DFT results

compound & space group & system & method & remark & result \\
\hline
bare AlN(10-10) & - & C atom (bonded to 3 H and C; one of 4 alike) of intact adsorbed Hf(NEtMe)4, coverage 0.59 per nm² & r2SCAN ΔSCF on r2SCAN+rVV10 geometries & not checked against measurements; partly dissociated, with a bond stretched by over 18%; at best metastable, as a reacted form is lower & C 1s XPS chemical shift with respect to C bonded to 3 H and one C in gaseous tetrakis(ethylmethylamido)hafnium -0.22 eV; ΔE$_i$ of the C 1s level w.r.t. C bonded to 3 H and C in gaseous Hf(NEtMe)4 0.87 eV; final-state (screening) contribution to the C 1s core-level shift relative to C bonded to 3 H and C in gaseous Hf(NEtMe)4 -1.09 eV \\
reaction Al(dmap)I2* → Al(dmap)I* + I* on Al/Cu-terminated η2-CuAl(001) (axes b < c < a) & - & dmap: 1-dimethylamino-2-propoxide & rev-vdW-DF2 & this method missed its lab check & E$_a$ from the adsorbed reactant 0.28 eV; E$_a$,app (from the gas-phase reactant) -2.14 eV \\
InAlP2 (P-4m2) with Si on 6.25% of the P sites (1.4×10²¹ cm⁻³) & - & ordered alloy, periodic array of neutral dopants, at the undoped r2SCAN lattice, no spin-orbit coupling & TASK on r2SCAN geometries & not checked against measurements & change in VBM energy due to doping, with the host atom cores as reference 0.324 eV; Bloch character retained by the valence band edge 78 %; Si character of the VBM 12 %; doping-induced conduction band edge shift (aligned at the host cores) 0.055 eV; CBM spectral weight 99 %; Si-projected weight of the conduction-band edge 1.4 % \\
monoclinic HfO2 & P21/c & Zr on Hf's site next to interstitial H, charge 0, spin 1/2, about C1 symmetry, nucleus: Hf with 7 O at 2.05 to 2.25 Å, 3.53 Å from the atom with the most spin & DD-PBE0 on HSE06 geometries & hardly checked against measurements for such a metal; this charge is never the stable one; the isotropic part lacks core polarization & A$_{iso}$(¹⁷⁷Hf) 11.7 MHz; ¹⁷⁷Hf anisotropic hyperfine parameter b (A∥ = a + 2b) -0.35 MHz \\
aqueous-phase H$_2$O$_2$ oxidation of the Si(SiH$_3$)(OH)$_2$-SiH$_3$ cluster model of Si at its Si-Si bond & - & 1 further explicit water, etchant at 1 mol/L, an alternative to the lowest path found, one-step oxidation & r2SCAN-D4/SMD//B3LYP-D4 & this method missed its lab check & Gibbs free energy barrier at 25 °C (largest rise from the reactants or any preceding minimum) 57.9 kJ mol⁻¹ \\
diffusion of the pair of substitutional Cu and a vacancy on Ta sites along the (10-13) twin boundary in WC-type TaN & - & - & GGA-PBEsol & not checked against measurements; not relaxed in its magnetic state & lowest-direction migration energy relative to bulk -0.76 eV; migration barrier in the easiest direction minus the bulk's, plus the segregation energy -3.98 eV \\
wurtzite AlN with 12.5% Sr and 12.5% Zr on the cation sublattice & - & fully relaxed, one Al$_{36}$Sr$_6$Zr$_6$N$_{48}$ SQS, lowest unconstrained polarization switching pathway found for 48 f.u. & r2SCAN+rVV10 & not checked against measurements & energy barrier for polarization reversal 41.5 meV per formula unit \\
In-Ga-Zn oxide (amorphous, 2:1:3 metal atomic ratio) & - & Zn atom (bonded to 4 O; 3.24 Å from the defect) at an O vacancy holding one H (charge +1; as H on metal; the missing O was bonded to 2 In, 1 Ga and 1 Zn; nearest metals Ga at 1.7 Å, In at 2.2 Å, In at 2.5 Å, Zn at 2.5 Å and Ga at 3.2 Å) & r²SCAN & such values missed their lab check; a learned potential made the glass; the sign means little, as η is near 1 & C_Q(⁶⁷Zn) 29.4 MHz; EFG asymmetry parameter η 0.92 \\
Cu$_2$O(111) (initially clean) + 0.8 HBr(ads) per nm² & - & 1.24 nm² slab cell & r2SCAN+rVV10 & a rebuilt layer, which a real surface needn't reach; its electronic state is in doubt & number of back bonds broken in the simulation cell 10 \\
reaction of adsorbed Mo(NH$_3$)Br$_3$ to form adsorbed Mo(HBr)(NH$_2$)Br$_2$ at the molybdenum/nitrogen-terminated (001) face of beta-phase Mo$_2$N & - & - & harmonic transition-state theory on r2SCAN+rVV10//rev-vdW-DF2 & the same calculation in rev-vdW-DF2 missed its lab check on barriers; the barrier may be too low, as DFT didn't follow the whole path; the barrier may be far too high, as the path may not begin at the reactant's lowest pose & log10(k_−1/s⁻¹), reverse step, T = 300 °C 7.3 \\
AlH3(N(CH3)3) adsorbed on Ir(111) precovered with 2.5 Me-amd per nm² & - & 1.61 nm² cell, Me-amd: N,N'-dimethylacetamidinate & rev-vdW-DF2 & this method missed its lab check on clean surfaces; it may split as it lands; the clean surface's cell may differ in width & adsorption energy penalty vs. the clean surface (positive = weaker binding) 1.06 eV \\
amorphous In-Ga-O with In:Ga = 1:5 & - & O atom (bonded to 3 Ga; 3.65 Å from the defect) at an O vacancy (charge +2; the missing O was bonded to 1 In and 2 Ga; nearest metals Ga at 2.1 Å, Ga at 2.3 Å, In at 2.4 Å, Ga at 3.1 Å and Ga at 3.2 Å) & r²SCAN & not checked against measurements; a learned potential made the glass; includes a lasting rearrangement of the glass; without the cell's charged background, about 0.2 eV higher per unit of positive charge; with the core hole its sign may differ & initial-state chemical shift of the O 1s binding energy from its mean in the defect-free film 0.67 eV; change in the atom's initial-state O 1s binding energy on introducing the defect 0.04 eV \\